DFT results

the reaction NO* → N* + O* on Mo(110) precovered with 10.7 O per nm² (1.12 nm² cell) was studied in rev-vdW-DF2 (remark: not checked against measurements; the layer rearranges into a higher form than its reference, and a lower one may exist; the layer has a lower arrangement that the search missed), where its surface reaction energy ΔE, each adsorbate in its own cell equals -3.18 eV.
Within LDA + Kubo-Greenwood on PBEsol geometries, Pd randomly substituted for Si in Pd2Si (P-62m, hexagonal) (mean over directions with stationary atoms, defect-to-lattice-site ratio 12.2:100, or 37% of the silicon positions) (remark: not checked against measurements; part may come from the host's own distortion; the lattice partly rebuilt itself on relaxing; a cell changed shape, which a film might not allow) is found to have a residual electrical resistivity of 80.5 μΩ-cm and a residual resistivity per unit defect concentration of 6.6 μΩ cm per % of sites.
Within PBEsol on rescaled r²SCAN geometries, a freestanding 0.44-nm-thick (100)-oriented thin film of CoSi (P213, cubic) (8-atomic-layer slab, Co/Si termination on both sides, each cut 0.87 Å above the adjacent Co/Si layer) (remark: this method missed its lab check on elements' work functions; the relaxation wasn't fully converged) is found to have an electron work function of 4.69 eV.
Within ωB97M-V//ωB97X-D3(BJ), the gas-phase dissociative electron attachment e⁻ + CoCp(C2H4) → Co(C2H4)⁻ + Cp (remark: not checked against measurements; a ground state's spin is unsure; spin-contaminated) is found to have a 0 K thermochemical limit for the reaction of 3.59 eV.
An Al dopant on a Ge site in Ge4Se3S (P-1, triclinic) (ordered alloy, 2i site coordinated by 1 S and 2 Se, mean distance 2.53 Å) was studied in DD-RSH-CAM (remark: this method missed its lab check), where its maximum stable charge state, q_max equals 1 e and its minimum stable charge state equals -1 e.
Within DFT (LDA), a bilayer of H-MoSTe (S-Mo-Te from the bottom) on WSe2 in AbA BcB stacking (stacking order: bottom → top, anions: uppercase, in-plane lattices: strained to match) (remark: not checked against measurements) is found to have a VB edge position relative to E_vac on the upper side of -3.823 eV and an energy of the conduction band bottom with the top-side vacuum level set to zero of -3.545 eV.
a single Au adatom supported on a WSe2 monolayer sheet was studied in DFT-PBEsol (remark: the same calculation in r2SCAN+rVV10 missed its lab check on metal adatoms), where its energy of adsorption from the free atom (negative for stable adsorption) equals -1.014 eV.
Within RPBE on r²SCAN+rVV10 geometries, one Mn atom on ideal, vacancy-free freestanding monolayer graphene (remark: the same calculation in r2SCAN+rVV10 missed its lab check; may not be converged) is found to have a maximum binding energy over all sites, relative to the free atom (positive = bound) of -0.24 eV and a transition-state energy for penetration relative to the free atom of 7.37 eV.
the second intermediate in the aqueous cleavage of the Si-Si bond of Si(SiH3)2(OH)-SiH3 (a cluster model of silicon) by HF2⁻ (1 further explicit water, etchant at 1 mol/L, associative path; at this point: with the bond broken and a new group on the center) was studied in ωB97M-V/SMD//B3LYP-D4, where its IAO charge on the central Si atom equals 1.10 e, its IAO-derived partial atomic charge on the Si being displaced equals -0.18 e and its Si–F Wiberg index for the newly created bond equals 0.58.
Within DFT (r2SCAN), a Ga atom (with a share of the trapped electrons; neighbours O at 1.82, 1.85 and 1.88 Å; nearest metal In at 2.65 Å; 1.9 Å from the defect) at an O vacancy holding one H (charge -1; as H on metal; the missing O was bonded to 2 In and 1 Ga; nearest metals Ga at 1.9 Å, In at 2.0 Å, In at 2.2 Å, Zn at 3.3 Å and Zn at 3.4 Å) in amorphous InGaZnO4 of low density (4.75 g/cm³) (remark: a learned potential made the glass; the structure isn't a minimum in HSE06; metals trap two of the electrons, and in HSE06 such forms are almost never as stable as charge +1) is found to have a defect-induced increase in the s-electron population of the atom's sphere of 0.06.
the gas-phase dissociative electron attachment e⁻ + i-C3F7OCH3 → CH3OCFCF3⁻ + CF3 (parent molecule: heptafluoroisopropyl methyl ether) was studied in PBE0-D3(BJ)//ωB97X-D3(BJ) (remark: not checked against measurements), where its 0 K thermochemical limit for the reaction equals 2.23 eV.
the encounter complex for gas-phase conversion of TaF5 and SiH2I2 into TaF4I and SiH2FI by ligand exchange (multiplicity: singlet) was studied in ωB97X-D3(BJ), where its distance between the Ta and F atoms whose bond is broken in the reaction equals 1.90 Å, its Mayer bond order for the tantalum–fluorine bond that undergoes cleavage in the reaction equals 0.94, its distance between the Si and I atoms whose bond is broken in the reaction equals 2.46 Å, its Mayer bond order for the silicon–iodine bond that undergoes cleavage in the reaction equals 1.00, its tantalum–iodine distance for the bond that the reaction forms equals 3.00 Å and its MBO(Ta–I) for the bond formed during the reaction equals 0.35.
Within r²SCAN+rVV10, initially bare wurtzite ZnO(10-10) after substituting 2 Cl for each of 3.0 O per nm² (A = 1.34 nm² per surface cell) (remark: a rebuilt layer, which a real surface needn't reach) is found to have an average Bader charge on added Cl atoms coordinated to 2 Zn of -0.60 e and a mean Cl-Zn bond length for added chlorine bonded to 2 Zn of 2.302 Å.
The reaction [C2H3O2]* + Hf(NMe2)4 → NMe2* + [C2H3O2]Hf(NMe2)3 (Hf(NMe2)4 = tetrakis(dimethylamido)hafnium) at a full inhibitor layer of acetic acid (bound by AcOH + OH* → C2H3O2* + H2O; 0.7 per nm²) on SiOCH, modeled as methylated amorphous SiO2 with 2.8 Si-CH3 and 1.4 OH per nm² (slab cell with a surface area of 1.45 nm²) was studied in HSE06-D3(BJ)//r²SCAN+rVV10 (remark: not checked against measurements; one patch of a glass that a learned potential made; the by-product is still bonded; the slab may have a lower form), where its reaction energy from separated reactants to an intermediate with the byproduct still bound equals -0.60 eV.
a Ge dangling bond back-bonded to three Ge atoms near the GeO2/Ge(001) interface (model 2) (0.2 Å into the Ge from interface 2, total charge 0, reaction: Ge• + H2 → Ge-H + H) was studied in LC-ωPBE + transition-state theory with a kT/h prefactor (remark: one path at one site in one model; the released atom ends up bonded, not free; not checked against measurements), where its common logarithm of the forward rate coefficient in s⁻¹, with zero-point correction, at 125 °C equals -0.8, its common logarithm of the forward rate coefficient in s⁻¹, with zero-point correction, at 400 °C equals 5.1, its zero-point-corrected log10 of the reverse reaction rate in s⁻¹ at 125 °C equals -4.0 and its zero-point-corrected log10 of the reverse reaction rate in s⁻¹ at 400 °C equals 3.1.
The reaction N-H* + HfI4 → N-HfI3* + HI on amorphous Si3N4 surface with 4.3 NH2 nm⁻² and 4.3 NH nm⁻² (in-plane cell area 1.16 nm², pressure of the gas 10 Pa) was studied in transition-state theory on HSE06-D3(BJ)//r²SCAN+rVV10 (remark: r2SCAN+rVV10 missed its lab check on sticking probabilities; its edge-sharing tetrahedra may be unusually reactive; one patch of a glass that a learned potential made; the slab has a lower form), where its lg of the reactive collision probability at the surface at 250 °C equals 0.0.
Within r²SCAN+rVV10, the reaction HfI4 → HfI3* + I* at a full inhibitor layer of acetic acid (bound by AcOH → C2H3O2* + ½ H2; 7.4 per nm²), less one molecule per cell, on clean W(110) (slab cell with a surface area of 1.48 nm²) (remark: not checked against measurements; the inhibitors move aside, over an unknown barrier) is found to have a transition-state energy relative to the separated reactants of 0.96 eV, an activation energy from the adsorbed state of 1.50 eV, a ΔETS, inhibited minus uninhibited surface, each at its best site of 6.15 eV and a reaction energy before product desorption, relative to the separated reactants of 0.88 eV.
Within r²SCAN+rVV10, the reaction Al-N + H2 → Al-H + H-N of one molecule with one Al-N bond in AlN with an amorphous structure (site: one bond selected for low TS energy, length: 2.09 Å, attacked Al neighbours: 4 N, leaving N neighbours: 4 Al, angles to the bond at N: 107°, 107°, 130°) (remark: a learned potential made the glass; other bonds change too; the molecule falls apart with no barrier) is found to have a zero-point energy correction to the reaction energy (relative to the free gas and the empty glass) of 0.25 eV.
Within r²SCAN on r²SCAN+rVV10 geometries, a surface Ru atom (bonded to H, 6 Al and 4 Ru, and to C of the adsorbate; 0.1 Å above the adsorbate-free surface's top heavy atom; one of 2 alike) beside intact adsorbed MgCp2 on pristine RuAl(110) (1.00 nm⁻² coverage) (remark: partly dissociated, with a bond stretched by over 18%; at best metastable, as a reacted form is lower) is found to have a Bader atomic charge q(Ru) in the electronic ground state of -1.71 e and a Bader atomic charge q(Ru) in the core-hole final state, hole charge counted of -1.55 e.
interstitial O in amorphous In-Zn-O with an In/Zn atomic ratio of 1/1 (at a site where it rests at charge 0 as a peroxide ion, with O bonded to Zn at 1.94 Å, In at 2.22 Å, Zn at 2.38 Å, and O bonded to Zn at 1.95 Å, In at 2.28 Å, Zn at 2.47 Å, Fermi level at the conduction band minimum, against ½O2) was studied in DD-PBE0 (remark: a learned potential made the glass; not checked against measurements, and a related check on crystals missed; one site in one model), where its formation energy in charge state 0 equals 1.03 eV and its formation energy in charge state -2 equals -0.58 eV.
the gas-phase reaction Co(tfac)3 → Co(tfac)2 + tfac (tfac: trifluoroacetylacetonato) was studied in ωB97M-V//PBE0-D3(BJ) (remark: not checked against measurements; the functionals disagree widely), where its bond dissociation enthalpy (BDE) at 298 K equals 186.6 kJ mol⁻¹, its ΔrG (298 K, 1 bar) equals 109 kJ mol⁻¹, its ΔrG (500 K, 1 bar) equals 55 kJ mol⁻¹ and its ΔrG (700 K, 1 bar) equals 1 kJ mol⁻¹.
A C atom (bonded to 3 H and N, and to Rh of the surface) of intact adsorbed Ta(NMe2)5 on clean Rh(111) (1.01 nm⁻² coverage) was studied in r²SCAN ΔSCF on r²SCAN+rVV10 geometries (remark: its lab check passed, but had no case like this; at best metastable, as a reacted form is lower), where its C 1s XPS peak position on a Fermi-referenced binding-energy scale calibrated with one measured line equals 285.22 eV.
tetragonal (P42/nmc) Hf0.5Zr0.5O2:Be with Be at a cation-site fraction of 3.12% and compensating V_O at an O-site fraction of 1.56% (in-plane lattice fixed to the polar phase's (001) plane at +2% biaxial strain, most stable orientation of this phase, one Zr16Hf15BeO63 special quasirandom structure) was studied in DFT (LDA) (remark: the same calculation in r2SCAN+rVV10 missed its lab check; the tetragonal cell is distorted, and is tetragonal only on average; functionals disagree widely), where its orientationally averaged static dielectric constant, clamped cell equals 34.3, its static ε^S33 in the film frame, with the fourfold axis in the film plane equals 37.5, its minimum principal value of the static relative permittivity tensor at fixed strain equals 20.3, its intermediate principal static dielectric constant at constant strain equals 35.1 and its maximum principal static dielectric constant, strain-clamped equals 47.5.
a free-standing Hf0.5Zr0.5O2 slab (parent phase: monoclinic P21/c, orientation: (011), cation layers: 8) (alternating Hf and Zr planes, 2 O per surface per 38 Å² cell replaced by 2 F each) was studied in r²SCAN+rVV10 (remark: not checked against measurements), where its bond length averaged over cation layer 1 as counted from each of the two surfaces equals 2.059 Å, its bond length averaged over cation layer 2 as counted from each of the two surfaces equals 2.120 Å, its bond length averaged over cation layer 3 as counted from each of the two surfaces equals 2.130 Å and its bond length averaged over cation layer 4 as counted from each of the two surfaces equals 2.131 Å.